DFT results

HISS run on diamond cubic elemental silicon, Pt–Li defect pair (Pt(Si)–Li(i)), net spin 0 μB at charge +1 and 1 μB at charge 0 (remark: the spin is unsure; such barriers missed their lab check, and real ones can be far lower) finished: Marcus barrier for conduction-band electron capture by the +1 charge state = 1.02 eV, non-radiative hole-capture barrier by Marcus theory, starting from charge state 0 = 0.55 eV
DD-r2SCAN run on bixbyite In2O3 (Ia-3), vacancy of In next to a vacancy of O, on the In site with 6 O neighbours at a mean 2.19 Å, net spin 1 μB at charge +2 and 0 μB at charge +1 (remark: one charge is never the lowest (negative U); the host also self-traps holes; such barriers missed their lab check, and real ones can be far lower) finished: non-radiative hole-capture barrier by Marcus theory, starting from charge state +1 = 0.05 eV
HISS run on zinc-blende gallium(III) arsenide (F-43m), Si–vacancy defect pair (Si(As)–V(As)), net spin 1 μB at charge +1 and 0 μB at charge 0 (remark: one charge is never the lowest (negative U); one vibration describes it poorly; from an extrapolated curve; such barriers missed their lab check, and real ones can be far lower) finished: non-radiative hole-capture barrier by Marcus theory, starting from charge state 0 = 0.04 eV
HSE run on periclase (magnesia), Pt-on-Mg substitution, net spin 0 μB at charge +2 and 1 μB at charge +1 (remark: the carrier changes its orbital on the way; such barriers missed their lab check, and real ones can be far lower) finished: Marcus barrier for conduction-band electron capture by the +2 charge state = 0.61 eV, classical barrier for hole capture at charge state +1 (configuration-coordinate diagram) = 0.18 eV, non-radiative hole-capture barrier by Marcus theory, starting from charge state +1 = 0.13 eV